r2SCAN gives NaSbTe2 (C2/c) a density of 4.97 g/cm³, an energy above competing phases of -30 meV/atom and a cohesive energy of 2.58 eV/atom. In experiments on NaSbTe2 (cubic, Fm-3m), the density is 5.24 g/cm³ (calculated from lattice parameters; quenched, metastable).
r2SCAN predicts that Zr3Nb2GaAl3 (P63/mcm, no. 193) has a density of 6.08 g/cm³, an energy above competing phases of 42 meV/atom, a cohesive energy of 5.32 eV/atom and a states at Fermi level of 0.68 per eV per atom.
r2SCAN+D4 predicts that WO3 (P212121, no. 19) has a density of 7.40 g/cm³. As measured, WO3 (monoclinic, P21/c) has a density of 7.2 g/cm³.
r2SCAN+rVV10 gives NaHS (P21/m, no. 11) a density of 1.87 g/cm³, an energy above competing phases of -96 meV/atom and a cohesive energy of 3.00 eV/atom. In the lab, NaHS (R-3m) shows a density of 1.79 g/cm³ (298 K).
PBE predicts that Hf4In3 (P6/mmm, no. 191) has a density of 11.45 g/cm³, an energy above competing phases of 36 meV/atom, a cohesive energy of 4.77 eV/atom and a states at Fermi level of 0.32 per eV per atom.
r2SCAN predicts that CaMg2In2N4 (P-3m1, no. 164) has a density of 4.89 g/cm³, an energy above competing phases of 17 meV/atom, a cohesive energy of 3.87 eV/atom and a states at Fermi level of 0.01 per eV per atom.
r2SCAN predicts that Ca2Pd2In (C2/c, no. 15) has a density of 5.91 g/cm³, an energy above competing phases of -42 meV/atom, a cohesive energy of 3.72 eV/atom and a states at Fermi level of 0.28 per eV per atom.
PBE predicts that π-phase Mg3FeAl9Si5 has a density of 2.83 g/cm³, an energy above competing phases of 6 meV/atom, a cohesive energy of 3.62 eV/atom and a states at Fermi level of 0.24 per eV per atom.
r2SCAN gives NaMgPd3Tl (P-6m2, no. 187) a density of 7.75 g/cm³, an energy above competing phases of 110 meV/atom and a states at Fermi level of 0.35 per eV per atom.
PBE gives CoNiB2 (I41md, no. 109) a density of 7.27 g/cm³, a cohesive energy of 5.88 eV/atom and a states at Fermi level of 0.31 per eV per atom.
r2SCAN+U gives CeCrOsO6 (P312) a density of 7.17 g/cm³ and an energy above competing phases of 36 meV/atom.
r2SCAN gives dolomite-type MgCd(CO3)2 (R-3) a density of 4.14 g/cm³, an energy above competing phases of -6 meV/atom and a cohesive energy of 5.37 eV/atom.
r2SCAN+rVV10 gives K2(HF)4F2·H2O (C2, no. 5) a density of 1.93 g/cm³ and a cohesive energy of 3.56 eV/atom.
r2SCAN+U predicts that CrVO3 (P2/c, no. 13) has a density of 5.05 g/cm³ and an energy above competing phases of 6 meV/atom.
r2SCAN+rVV10 gives CoMnO(PO4) (C2/c, no. 15) a density of 4.35 g/cm³, an energy above competing phases of 8 meV/atom and a cohesive energy of 5.36 eV/atom.
r2SCAN predicts that ScAuGe (P63mc, no. 186) has a density of 9.33 g/cm³, an energy above competing phases of -51 meV/atom, a cohesive energy of 4.56 eV/atom and a states at Fermi level of 0.14 per eV per atom.